{"formula": "Ni2Al3", "sg": "P-3m1", "case": "point defect Al_i", "xc": "PBEsol + dilute-defect thermodynamics", "remark": "not checked against measurements", "low-T effective defect formation energy, E_f^eff, for the on-stoichiometry crystal [eV]": 0.62}
{"formula": "Al3Nb", "sg": "I4/mmm", "case": "point defect Al_i, TiAl3 prototype, Pearson symbol tI8", "xc": "PBEsol + dilute-defect thermodynamics", "remark": "not checked against measurements; a host atom left its site as it relaxed; may not be converged with the cell's size", "low-T effective defect formation energy, E_f^eff, for the on-stoichiometry crystal [eV]": 3.65}